Simulation summary

Q: What does CHGNet 0.3.0 (machine-learned potential) give for cubic CsRb3Cl4 (Pm-3m)?
A: The energy of mixing ΔE_mix (reference states: CsCl and RbCl, both in space group Fm-3m) is 5.753 meV atom⁻¹.

Q: What does GGA-PBE give for a (010)-oriented surface of orthorhombic Si3Ge (Imm2) (6.4-Å-thick slab passivated with hydrogen)?
A: The valence band maximum below the vacuum level is 4.69 eV.

Task: estimate the rev-vdW-DF2 result for rhombohedral GeSb2Se2Te2 (R3m).
Answer: lattice parameter along the a axis 4.145 angstrom, c-axis lattice parameter 40.23 angstrom, ρ 6.068 g/cm3, mean nearest-neighbor separation 2.879 angstrom and avg. interlayer spacing 13.41 angstrom

Task: estimate the GGA-PBE result for trigonal InAlP2 (P3m1).
Answer: lattice parameter along the a axis 4.042 angstrom and c-axis lattice parameter 13.31 angstrom

Q: What does GGA-PBE give for a (111)-oriented surface of bcc K (7.6 Å thick)?
A: The mean density of states in a window of roughly ±0.2 eV centred on E_F is 0.778 states/eV per atom.

Q: What does r²SCAN give for the (10-10) surface of Mo3CrN4 (P-3m1) (9.8 Å film) (remark: doubtful)?
A: The surface energy is 2.18 J/m².

Task: estimate the GGA-PBEsol result for Co substituting for Li in LiNbO3 (C2/m) (1 in 6).
Answer: lattice parameter along the a axis 4.988 angstrom, cell length b 9.606 angstrom, c-axis lattice parameter 4.962 angstrom, ⟨d⟩ from the doped site to its 4 NNs 2.124 angstrom and relative change in volume per atom -3.560 %

Q: What does GGA-PBE give for a neutral Ti-on-Ni antisite in NiTi2 (Fm-3m) (24-atom cell)?
A: The mean density of states in a window of roughly ±0.4 eV centred on E_F is 1.610 states/eV per atom.